{"compound": "CuCs2H4F10", "space_group": "#14", "method": "DFT-r2SCAN", "μ_Cu [μ_B]": 0.55}